First-principles data

formula	system	method	remark	Ga 2p core-level binding energy shift relative to the Ga average in the defect-free film [eV]
am-InGaZnO4	Ga atom (neighbours O at 1.85, 1.86 and 1.97 Å; H at 1.55 Å; nearest metal Ga at 2.99 Å; 1.55 Å from the defect) at interstitial H (charge -1; as H on metal; nearest metals Ga at 1.6 Å, Zn at 2.9 Å, Ga at 3.2 Å, In at 3.2 Å and Ga at 3.3 Å)	HSE06 ΔSCF on r2SCAN geometries	not checked against measurements; a learned potential made the glass; usually not the lowest form at this charge; without the cell's charged background, about 0.2 eV higher per unit of positive charge	-0.22